Calculated properties

Cl on O's site in amorphous InGaZnO4 (cooled at 3 K/ps), at an O site originally bonded to Ga at 1.85 Å, Zn at 1.96 Å, In at 2.16 Å, In at 2.38 Å by HSE06 (remark: a learned potential made the glass; not checked against measurements; one site in one model) → Fermi level, counted upwards from the conduction band minimum, at which the ion takes two electrons and parts into a neutral O vacancy and a distant ion (charge +1) 0.31 eV
Cl on O's site in amorphous Ga-Zn oxide (Ga:Zn = 1:5), at an O site originally bonded to Zn at 1.96 Å, Zn at 2.00 Å, Zn at 2.02 Å, Zn at 2.03 Å by HISS (remark: a learned potential made the glass; not checked against measurements; one site in one model) → Fermi level, counted upwards from the conduction band minimum, at which the ion takes two electrons and parts into a neutral O vacancy and a distant ion (charge +1) 0.20 eV
F_O in a-Ga2O3, averaged over sites by r2SCAN (remark: a learned potential made the glass; not checked against measurements) → Fermi level, counted upwards from the conduction band minimum, at which the ion takes two electrons and parts into a neutral O vacancy and a distant ion (charge +1) 0.14 eV
fluorine-on-oxygen substitutional defect in amorphous indium-gallium-zinc oxide (In:Ga:Zn molar ratio of 1:1:4), averaged over sites by HSE06 (remark: a learned potential made the glass; not checked against measurements; the sites that gave a value needn't be typical) → Fermi level, counted upwards from the conduction band minimum, at which the ion takes two electrons and parts into a neutral O vacancy and a distant ion (charge +1) 0.54 eV
O-site Cl in amorphous In-Ga mixed oxide ([In]:[Ga] = 1:1), at an O site with original Ga–O bond lengths of 1.85, 1.88 and 2.04 Å by HSE06 (remark: a learned potential made the glass; not checked against measurements; one site in one model) → Fermi level, counted upwards from the conduction band minimum, at which the ion takes two electrons and parts into a neutral O vacancy and a distant ion (charge +1) 0.61 eV
fluorine-on-oxygen substitutional defect in amorphous indium-gallium-zinc oxide (In:Ga:Zn molar ratio of 1:3:2), O site, d(Ga–O) = 1.86, 1.89 Å and d(In–O) = 2.19 Å in the defect-free cell by HSE06 (relaxed in HSE06) (remark: a learned potential made the glass; not checked against measurements; one site in one model) → Fermi level, counted upwards from the conduction band minimum, at which the ion takes two electrons and parts into a neutral O vacancy and a distant ion (charge +1) 0.39 eV
F on O's site in amorphous Ga-Zn oxide (Ga:Zn = 2:1), at an O site originally bonded to Ga at 1.80 Å, Ga at 1.84 Å, Zn at 2.13 Å by r2SCAN (remark: a learned potential made the glass; not checked against measurements; one site in one model) → Fermi level, counted upwards from the conduction band minimum, at which the ion takes two electrons and parts into a neutral O vacancy and a distant ion (charge +1) 0.17 eV
chlorine-on-oxygen substitutional defect in amorphous indium-gallium-zinc oxide (In:Ga:Zn molar ratio of 2:3:1), site: O, original bond lengths: O–Ga 1.94 and 2.06 Å, O–In 2.23 and 2.37 Å by r2SCAN (remark: a learned potential made the glass; not checked against measurements; one site in one model) → Fermi level, counted upwards from the conduction band minimum, at which the ion takes two electrons and parts into a neutral O vacancy and a distant ion (charge +1) 1.03 eV
O-site F in amorphous Ga-Zn mixed oxide ([Ga]:[Zn] = 1:2), O site, d(Ga–O) = 1.86, 1.87 Å and d(Zn–O) = 2.00 Å in the defect-free cell by HSE06 (relaxed in HSE06) (remark: a learned potential made the glass; not checked against measurements; one site in one model) → Fermi level, counted upwards from the conduction band minimum, at which the ion takes two electrons and parts into a neutral O vacancy and a distant ion (charge +1) 0.16 eV
O-site F in amorphous In-Zn mixed oxide ([In]:[Zn] = 1:1), threefold O site in the pristine host, with Zn at 1.96 Å and In at 2.02 and 2.14 Å by HSE06 (relaxed in HSE06) (remark: a learned potential made the glass; not checked against measurements; one site in one model) → Fermi level, counted upwards from the conduction band minimum, at which the ion takes two electrons and parts into a neutral O vacancy and a distant ion (charge +1) 0.78 eV
O-site F in amorphous In-Zn mixed oxide ([In]:[Zn] = 1:5), O site, d(O–Zn) = 2.02, 2.04, 2.05 Å and d(O–In) = 2.30 Å in the defect-free cell by HSE06 (relaxed in HSE06) (remark: a learned potential made the glass; not checked against measurements; one site in one model) → Fermi level, counted upwards from the conduction band minimum, at which the ion takes two electrons and parts into a neutral O vacancy and a distant ion (charge +1) 0.64 eV
O-site F in amorphous Ga-Zn mixed oxide ([Ga]:[Zn] = 1:1), averaged over sites by HISS (remark: a learned potential made the glass; not checked against measurements) → Fermi level, counted upwards from the conduction band minimum, at which the ion takes two electrons and parts into a neutral O vacancy and a distant ion (charge +1) -0.26 eV
O-site Cl in amorphous In-Ga mixed oxide ([In]:[Ga] = 1:2), averaged over sites by r2SCAN (remark: a learned potential made the glass; not checked against measurements) → Fermi level, counted upwards from the conduction band minimum, at which the ion takes two electrons and parts into a neutral O vacancy and a distant ion (charge +1) 0.65 eV
fluorine-on-oxygen substitutional defect in amorphous indium-gallium-zinc oxide (In:Ga:Zn molar ratio of 2:1:2), threefold O site in the pristine host, with Zn at 1.98 Å and In at 2.08 and 2.09 Å by HSE06 (relaxed in HSE06) (remark: a learned potential made the glass; not checked against measurements; one site in one model) → Fermi level, counted upwards from the conduction band minimum, at which the ion takes two electrons and parts into a neutral O vacancy and a distant ion (charge +1) 0.55 eV
fluorine-on-oxygen substitutional defect in amorphous indium-gallium-zinc oxide (In:Ga:Zn molar ratio of 1:1:2), O site, defect-free cell: d(O–In) = 2.04, 2.17 Å, d(O–Zn) = 2.07, 2.10 Å by DD-PBE0 (remark: a learned potential made the glass; not checked against measurements; one site in one model) → Fermi level, counted upwards from the conduction band minimum, at which the ion takes two electrons and parts into a neutral O vacancy and a distant ion (charge +1) -0.14 eV
O-site F in amorphous In-Zn mixed oxide ([In]:[Zn] = 1:3), O site originally coordinated by Zn (2.02 Å) and three In (2.11, 2.11 and 2.45 Å) by HSE06 (remark: a learned potential made the glass; not checked against measurements; one site in one model) → Fermi level, counted upwards from the conduction band minimum, at which the ion takes two electrons and parts into a neutral O vacancy and a distant ion (charge +1) 1.01 eV
F on O's site in amorphous In-Ga oxide (In:Ga = 3:1), at an O site originally bonded to Ga at 1.82 Å, In at 2.23 Å, In at 2.24 Å by r2SCAN (remark: a learned potential made the glass; not checked against measurements; one site in one model) → Fermi level, counted upwards from the conduction band minimum, at which the ion takes two electrons and parts into a neutral O vacancy and a distant ion (charge +1) 1.07 eV
fluorine-on-oxygen substitutional defect in amorphous indium-gallium-zinc oxide (In:Ga:Zn molar ratio of 2:1:1), on the O site with neighbors Ga (1.86 Å), Ga (1.88 Å), Zn (2.10 Å) and In (2.14 Å) in the pristine host by DD-PBE0 (remark: a learned potential made the glass; not checked against measurements; one site in one model; includes a lasting rearrangement of the glass) → Fermi level, counted upwards from the conduction band minimum, at which the ion takes two electrons and parts into a neutral O vacancy and a distant ion (charge +1) 0.34 eV
chlorine-on-oxygen substitutional defect in amorphous indium-gallium-zinc oxide (In:Ga:Zn molar ratio of 10:1:1), threefold O site in the pristine host, with Ga at 1.84 Å and In at 2.04 and 2.14 Å by r2SCAN (remark: a learned potential made the glass; not checked against measurements; one site in one model; includes a lasting rearrangement of the glass) → Fermi level, counted upwards from the conduction band minimum, at which the ion takes two electrons and parts into a neutral O vacancy and a distant ion (charge +1) 0.61 eV
fluorine-on-oxygen substitutional defect in amorphous indium-gallium-zinc oxide (In:Ga:Zn molar ratio of 4:2:3), at an O site with original In–O bond lengths of 2.07, 2.10 and 2.17 Å by HSE06 (remark: a learned potential made the glass; not checked against measurements; one site in one model) → Fermi level, counted upwards from the conduction band minimum, at which the ion takes two electrons and parts into a neutral O vacancy and a distant ion (charge +1) 0.65 eV
chlorine-on-oxygen substitutional defect in amorphous indium-gallium-zinc oxide (In:Ga:Zn molar ratio of 1:4:1), O site, d(Ga–O) = 1.83, 1.87 Å and d(In–O) = 2.25 Å in the defect-free cell by HISS (remark: a learned potential made the glass; not checked against measurements; one site in one model) → Fermi level, counted upwards from the conduction band minimum, at which the ion takes two electrons and parts into a neutral O vacancy and a distant ion (charge +1) -0.29 eV
F_O in a-In2O3, at an O site with original In–O bond lengths of 2.07, 2.08 and 2.14 Å by HISS (remark: a learned potential made the glass; not checked against measurements; one site in one model) → Fermi level, counted upwards from the conduction band minimum, at which the ion takes two electrons and parts into a neutral O vacancy and a distant ion (charge +1) 0.65 eV
O-site F in amorphous In-Ga mixed oxide ([In]:[Ga] = 1:5), in place of an O atom that was bonded to four Ga atoms at 1.89, 1.93, 2.06 and 2.28 Å by HSE06 (relaxed in HSE06) (remark: a learned potential made the glass; not checked against measurements; one site in one model; includes a lasting rearrangement of the glass) → Fermi level, counted upwards from the conduction band minimum, at which the ion takes two electrons and parts into a neutral O vacancy and a distant ion (charge +1) 0.57 eV
O-site Cl in amorphous In-Ga mixed oxide ([In]:[Ga] = 2:1), in place of an O atom that was bonded to four In atoms at 2.08, 2.14, 2.15 and 2.40 Å by HISS (remark: a learned potential made the glass; not checked against measurements; one site in one model) → Fermi level, counted upwards from the conduction band minimum, at which the ion takes two electrons and parts into a neutral O vacancy and a distant ion (charge +1) 0.19 eV